DFT (r2SCAN) predicts that a Ga atom (with a share of the trapped electrons; neighbours O at 1.84, 1.96 and 1.99 Å; nearest metal Ga at 2.46 Å; 3.64 Å from the defect) at interstitial H (charge -1; as a hydroxyl; nearest metals Zn at 2.6 Å, In at 2.6 Å, In at 2.7 Å, Ga at 3.0 Å and In at 3.4 Å) in a-InGaZnO₄ (cooling rate 270 K/ps) (remark: such values missed their lab check; a learned potential made the glass; metals trap two of the electrons, and in HSE06 such forms are almost never as stable as charge +1) has a ⁷¹Ga NMR quadrupolar coupling parameter C_Q of 22.2 MHz and a η_Q of 0.23.